Simulation summary

Al3 Au1 La3 Si2 (space group P-62m) / MS1 / atomic volume: 22 Å3/atom
Al2 V1 (space group P6/mmm) / HSE / atomic volume: 14 Å3/atom